First-principles data

formula & symmetry & case & theory & remark & result \\
\hline
initially bare InP(110), after adsorbing 0.7 HF per nm² & - & reaction HF(g) → HF(surface, split or whole), 1.47 nm² cell & HSE06//r2SCAN+rVV10 & r2SCAN+rVV10 missed its lab check on metals & mean energy change of the reaction on going from zero to this coverage -0.72 eV \\
magnesium and tantalum co-doped AlN, rocksalt phase, at 25% and 12.5% of the cation sites, respectively & - & stress-free, one quasi-random Al30Mg12Ta6N48 cell & r2SCAN+rVV10 & - & ECN of N 5.7; average bond length of N 2.072 Å \\
Ni3Si & Pm-3m, No. 221 & averaged over orientations, single crystal with fully diffuse surfaces & r2SCAN + a Boltzmann size-effect model & not checked against measurements; its bulk resistivity comes from a calculation that missed its lab check & thin-film resistivity at 295 K and 5 nm thickness 61.8 micro-ohm cm; thin-film resistivity at 295 K and 10 nm thickness 48.8 micro-ohm cm; thin-film resistivity at 295 K and 20 nm thickness 41.9 micro-ohm cm; thin-film resistivity at 295 K and 50 nm thickness 37.8 micro-ohm cm \\
second TS in the Ga-P bond-breaking reaction of the GaP model cluster Ga(OH)2(H2O)-PH2 with OH⁻(aq) & - & 3 further explicit waters, etchant at 1 mol/L, hydrolysis; at this point: H transfer & ωB97M-V/SMD//B3LYP-D4 & - & q_IAO(central Ga) 1.36 e; IAO charge on the leaving P -0.54 e \\